DFT results

Within r2SCAN, Ba₂InHO₃ in No. 71 is found to have a mass density of 6.33 g/cm^3 and an E_hull (compound itself excluded from the hull) of 26 meV atom⁻¹.
Within PBE, trirutile CoSb₂O₆ is found to have a mass density of 6.26 g/cm^3, an E_hull (compound itself excluded from the hull) of -15 meV atom⁻¹, a cohesion energy of 4.45 eV per atom and a DOS at E_F of 0.18 per eV per atom.
Sc₂Pt₃Zn in No. 164 was studied in r2SCAN, where its mass density equals 12.40 g/cm^3, its E_hull (compound itself excluded from the hull) equals 49 meV atom⁻¹, its cohesion energy equals 5.52 eV per atom and its DOS at E_F equals 0.47 per eV per atom.
Within r2SCAN, K₃BaFeO₃ in No. 63 is found to have a mass density of 3.38 g/cm^3 and a cohesion energy of 3.83 eV per atom.
Y₃Zn₃N₅ in No. 160 was studied in r2SCAN, where its mass density equals 6.12 g/cm^3, its E_hull (compound itself excluded from the hull) equals 1 meV atom⁻¹ and its cohesion energy equals 4.81 eV per atom.
Th(SO₄)₂ in No. 119 was studied in r²SCAN+rVV10, where its mass density equals 4.79 g/cm^3, its E_hull (compound itself excluded from the hull) equals 39 meV atom⁻¹ and its cohesion energy equals 5.47 eV per atom. Experimentally, Th(SO4)2 (phase not stated) has a density of 4.225 g/cm³ (290 K).
Within r2SCAN, AcCl₂F in No. 194 is found to have a mass density of 4.98 g/cm^3, an E_hull (compound itself excluded from the hull) of 30 meV atom⁻¹ and a cohesion energy of 5.15 eV per atom.
Zr₅Pb₃O in No. 193 was studied in PBEsol, where its mass density equals 10.11 g/cm^3 and its DOS at E_F equals 0.52 per eV per atom.
Within r²SCAN+rVV10, I₂O₅ in No. 14 is found to have a mass density of 5.30 g/cm^3, an E_hull (compound itself excluded from the hull) of -59 meV atom⁻¹ and a cohesion energy of 2.74 eV per atom. Experiment gives it a density of 4.98 g/cm³ (298 K).
Zr2CS MAX phase in P63/mmc was studied in r2SCAN, where its mass density equals 6.06 g/cm^3, its cohesion energy equals 7.04 eV per atom and its DOS at E_F equals 0.18 per eV per atom. Experiment gives it a density of 6.2 g/cm³ (theoretical density from lattice parameters).
Within r²SCAN+rVV10, Hf₃NiN in No. 63 is found to have a mass density of 13.18 g/cm^3, an E_hull (compound itself excluded from the hull) of -42 meV atom⁻¹, a cohesion energy of 7.07 eV per atom and a DOS at E_F of 0.41 per eV per atom.
K₅Co₈S₁₀ in No. 1 was studied in r2SCAN, where its mass density equals 3.39 g/cm^3 and its cohesion energy equals 3.92 eV per atom.
vacancy-ordered double perovskite Rb₂PtBr₆ was studied in r²SCAN+rVV10, where its mass density equals 5.07 g/cm^3, its E_hull (compound itself excluded from the hull) equals -129 meV atom⁻¹ and its cohesion energy equals 3.04 eV per atom.
Within r²SCAN+U, NiCrF6 in R-3 is found to have a mass density of 3.99 g/cm^3 and an E_hull (compound itself excluded from the hull) of -33 meV atom⁻¹.
YAlC in Cmcm was studied in r2SCAN, where its mass density equals 4.32 g/cm^3, its E_hull (compound itself excluded from the hull) equals -4 meV atom⁻¹, its cohesion energy equals 5.62 eV per atom and its DOS at E_F equals 0.12 per eV per atom.
Ni₂(PO₄)Cl in No. 141 was studied in r²SCAN+U, where its mass density equals 4.12 g/cm^3.
La₆Te₂SI₆ in No. 162 was studied in r²SCAN+rVV10, where its mass density equals 5.59 g/cm^3, its cohesion energy equals 4.64 eV per atom and its DOS at E_F equals 0.266 per eV per atom.
AgCd in No. 146 was studied in r2SCAN, where its mass density equals 9.58 g/cm^3, its E_hull (compound itself excluded from the hull) equals 22 meV atom⁻¹, its cohesion energy equals 2.02 eV per atom and its DOS at E_F equals 0.23 per eV per atom.
Within PBE, NbNi₂B₂ in No. 12 is found to have a mass density of 7.63 g/cm^3, an E_hull (compound itself excluded from the hull) of 119 meV atom⁻¹, a cohesion energy of 6.23 eV per atom and a DOS at E_F of 0.70 per eV per atom.
Within r2SCAN, U₃Si₂C₂ in No. 139 is found to have a mass density of 11.15 g/cm^3, an E_hull (compound itself excluded from the hull) of -59 meV atom⁻¹, a cohesion energy of 6.23 eV per atom and a DOS at E_F of 1.11 per eV per atom.
K₂Nb₃Cl₉ in No. 12 was studied in r²SCAN+rVV10, where its mass density equals 3.23 g/cm^3, its E_hull (compound itself excluded from the hull) equals -33 meV atom⁻¹ and its cohesion energy equals 4.26 eV per atom.
LuCoAl₂ in No. 63 was studied in r2SCAN, where its mass density equals 7.16 g/cm^3, its E_hull (compound itself excluded from the hull) equals 10 meV atom⁻¹, its cohesion energy equals 4.56 eV per atom and its DOS at E_F equals 0.67 per eV per atom.
Ca2Fe2O5 in Pmc21 was studied in r²SCAN+U+rVV10, where its mass density equals 3.99 g/cm^3. Experimentally, Ca2Fe2O5 (Pnma) has a density of 4.01 g/cm³.
Within PBE, Li₂SnF₆ in No. 162 is found to have a mass density of 4.01 g/cm^3, an E_hull (compound itself excluded from the hull) of -111 meV atom⁻¹ and a cohesion energy of 4.21 eV per atom.